Computed values

With PET-OMAD-S (machine-learned potential), we obtain for Nb4Cu in Fmmm, no. 69 (on the lattice of Nb4Au) (remark: without LO-TO splitting) a highest zone-center phonon frequency of 192 cm⁻¹.
With DFT (PBEsol), we obtain for BaLaZr2O5 in P4/mmm, no. 123 (remark: without LO-TO splitting) a highest zone-center phonon frequency of 531 cm⁻¹.
Calculations on Ga2AlN2P in Imm2 (+0.5% biaxial strain in the (100) plane) with DFT (PBEsol) (remark: without LO-TO splitting) yield a highest zone-center phonon frequency of 640 cm⁻¹.
With HSE06 hybrid DFT, we obtain for AgCuZnSiTe4 in I-4, no. 82 (remark: without LO-TO splitting) a highest zone-center phonon frequency of 357 cm⁻¹.
Calculations on Zn8S6TeSe in Pm with r2SCAN meta-GGA (remark: without LO-TO splitting) yield a highest zone-center phonon frequency of 326 cm⁻¹.
Calculations on AgAl4Si in I41/amd, no. 141 with DFT (PBEsol) (remark: without LO-TO splitting) yield a highest zone-center phonon frequency of 331 cm⁻¹.
Calculations on CaAg4P2 in Cmmm, no. 65 (-1.6% biaxial strain in the (001) plane) with r2SCAN meta-GGA (remark: without LO-TO splitting) yield a highest zone-center phonon frequency of 410 cm⁻¹.
With WC, we obtain for ZrTe in P-6m2 (-0.75% uniaxial strain along [11-20]) (remark: without LO-TO splitting) a highest zone-center phonon frequency of 203 cm⁻¹.